chd adsorbed on Ir(111) precovered with 1.9 hfac per nm² (1.61 nm² cell, chd: 1,3-cyclohexadiene, hfac: hexafluoroacetylacetonate) was studied in rev-vdW-DF2, where its closest C(ads)–Ir(surf) contact equals 2.15 Å and its longest carbon-carbon bond length in the adsorbate equals 1.52 Å.